Calculated properties

Within RPBE//r2SCAN+rVV10, the reaction Al(OCH3)* + CH3OH(g) → Al(OCH3)2* + H* (on O) at a top Al atom (originally bonded to 3 O) on bare (0001) surface of α-Al2O3 (A = 1.37 nm² per surface cell) (remark: not checked against measurements) is found to have a ligand uptake energy (negative = exothermic) of -1.58 eV.
Within rev-vdW-DF2//r2SCAN+rVV10, the reaction Zn (adatom) + In (top layer) → Zn (top layer) + In (adatom) (incorporation of an adatom) on clean InN(10-10) (1.61 nm² cell) (remark: not checked against measurements) is found to have a ΔE of incorporation (negative = energetically favorable) of -0.75 eV.
One Ne atom in Si3N4 in non-crystalline form (closest guest–host pair Ne···N at 2.23 Å, in one cell's bottleneck, bounded by a ring of 5 Si plus 5 N and centred 2.01 Å from the nearest atom of the glass without the guest) was studied in r2SCAN on r2SCAN+rVV10 geometries (remark: not checked against measurements; a learned potential made the glass), where its activation energy for permeation, from the gas phase to the top of the easiest path through the glass equals 3.00 eV and its diffusion activation energy ED (maximum along the most favourable pathway through the glass, measured from the most stable site) equals 2.80 eV.
Within r2SCAN, Ni substituting for Si at the Σ5 (210)[001] symmetric tilt grain boundary in fluorite NiSi2 (substituting for Si 0.2 Å from the boundary plane, one antisite atom per 1.30 nm²) (remark: not checked against measurements) is found to have an E_seg relative to a substitutional site in bulk NiSi2 (negative if bound) of -0.21 eV.
Within rev-vdW-DF2 on r2SCAN+rVV10 geometries, the reaction Al-O + HF → Al-F + H-O of one molecule with one Al-O bond in Al2SiO5 in non-crystalline form (at one 1.72 Å bond selected for a low transition-state energy, attacked Al coordinated by 4 O, leaving O by 1 Si and 1 Al, Al–O–Si angle 121°) (remark: not checked against measurements; a learned potential made the glass; the search is unsure in glasses with a metal) is found to have an energy of the molecular precursor state relative to the gas-phase molecule plus the empty glass of -0.43 eV.
Mg-doped anatase TiO2 (1 Mg substituting for Ti and 1 interstitial Mg per 16 formula units) (lowest-energy configuration found, zero stress, space group Pmm2) was studied in DD-PBE0 on r2SCAN+rVV10 geometries (remark: not checked against measurements), where its computed Eg equals 3.44 eV.
An O atom (bonded to 2 In and 2 Zn; to 2 In and 1 Zn without the defect; 3.13 Å from the defect) at an O vacancy holding one H (charge +1; as H on metal; the missing O was bonded to 2 In and 2 Zn; nearest metals In at 1.9 Å, Zn at 1.9 Å, In at 2.4 Å, Zn at 2.4 Å and Zn at 3.7 Å) in amorphous oxide with a metal composition of In:Ga:Zn = 2:1:3 was studied in r2SCAN (remark: not checked against measurements; a learned potential made the glass; without the cell's charged background, about 0.2 eV higher per unit of positive charge; with the core hole its sign may differ), where its initial-state O 1s core-level shift (CLS) from the mean O binding energy in the defect-free film equals -0.23 eV and its O 1s BE shift (initial state only, same atom, defective minus pristine) equals -0.07 eV.
Within r2SCAN+rVV10, the etch step (*O)3Si(OH) + H2O(g) → (*O)2Si(OH)2 + *OH (H2O breaking the Si-O back bond, with a neighbouring group of the surface as the proton's relay) on amorphous SiO2 with 4.1 OH per nm² (at the Si that starts bonded to O at 1.59, O at 1.62, O at 1.64 and O at 1.65 Å, whose 1.65 Å bond breaks, 1.45 nm² cell) (remark: one patch of a glass that a learned potential made; one site of one small amorphous model; the surface is metastable, as it has a lower form; charges from the smooth valence density) is found to have a net Bader charge on the Si atom involved in the reaction at the transition state of 3.23 e.
Within r2SCAN, layered hexagonal (held flat) Al0.67Sc0.33N with B on 8.33% of the cation sites (clamped to the wurtzite phase's (0001) plane at +3% biaxial strain, one quasi-random Al28Sc16B4N48 cell) (remark: not checked against measurements) is found to have a ΔE relative to the wurtzite film of 125.0 meV per formula unit.
Within HSE06 on r2SCAN geometries, a Ga atom (bonded to 4 O; 3.62 Å from the defect) at interstitial H (charge -1; as a hydroxyl; nearest metals Zn at 2.4 Å, In at 2.7 Å, Ga at 2.7 Å, Zn at 2.7 Å and In at 2.8 Å) in amorphous oxide with a metal composition of In:Ga:Zn = 1:3:2 (remark: such values missed their lab check; a learned potential made the glass; metals trap two of the electrons, and in HSE06 such forms are almost never as stable as charge +1; includes a lasting rearrangement of the glass) is found to have a ⁷¹Ga quadrupolar coupling constant C_Q of 10.6 MHz.
Within PBEsol, the band of the C-H stretch of CH2 bonded to C and N (mixed with the symmetric C-H stretch of CH3 bonded to N; the lower in wavenumber of 2 such; 2 modes per cell) at the reacting site after the step Hf(NEtMe)4 → Hf(NEtMe)3* + NEtMe* on p(2×2) asymmetric-dimer phase of bare Si(100) (A_cell = 1.2 nm²) (remark: not checked against measurements; the product may have lower forms; rough, from few k-points) is found to have an in-plane infrared intensity Ix + Iy per cell of 320 km/mol.
Within PBE0-D3(BJ), gaseous SnH3I is found to have a magnitude of the dipole moment of 1.97 D, an energy of the highest occupied molecular orbital of -7.55 eV, a computed HOMO-LUMO energy gap of 6.14 eV, a zero-point energy (ZPE) of 54.3 kJ/mol, a S°_298 of 296 J/(mol K) and a harmonic wavenumber of the most intense infrared absorption of 678 cm-1.
Within LAK on r2SCAN+rVV10 geometries, S-site-doped 2H-WS2 (P63/mmc) with an atomic ratio N/(S + N) of 2.08% (7.7×10²⁰ cm⁻³) (layered bulk crystal, periodic neutral dopants, pristine r2SCAN+rVV10 cell, no SOC) (remark: not checked against measurements; the mass is rough, as the band is strongly mixed) is found to have a relative band velocity at EF (doped/undoped, with the dopant-array band-folding correction) of 0.90.
Within LAK on r2SCAN geometries, Ge-site-doped SiGe (F-43m) with 7.3×10²⁰ Sn atoms per cm³ (3.12% of that sublattice) (atomically ordered alloy, neutral dopants on a regular lattice, r2SCAN cell of the dopant-free crystal, SOC off) (remark: not checked against measurements) is found to have an energy of the L valley above the CBM (undoped) of 0.451 eV and a change in L-valley energy upon doping, measured from the conduction band edge of 0.020 eV.
the homogeneous gas-phase silylation step SiH3N(CH3)2 + SiH2Cl2 → SiH3SiHCl2 + HN(CH3)2 was studied in r2SCAN-D4//ωB97X-D3(BJ) (remark: not checked against measurements), where its heat of reaction ΔH at 298 K equals 44.2 kJ/mol.
Within r2SCAN, an In atom (bonded to 5 O at 2.08 to 2.19 Å) in amorphous oxide with a metal composition of In:Ga:Zn = 10:1:1 (defect-free, melt-quenched sample 1) (remark: such values missed their lab check, which had only other elements; a learned potential made the glass) is found to have a C_Q (e²qQ/h) of ¹¹⁵In of 176 MHz and an asymmetry ηQ of the quadrupole coupling tensor of 0.14.